r2SCAN+U predicts that RbPuIrO6 (space group C2/m) has a plasma frequency of 1.86 eV, a rms Fermi velocity of 4.30 ×10⁵ m/s, a resistivity times mean free path of 62.4 ×10⁻¹⁶ Ω m², a lowest plasma frequency of 0.92 eV, a highest plasma frequency of 2.77 eV and a resistivity times mean free path along best axis of 28.0 ×10⁻¹⁶ Ω m².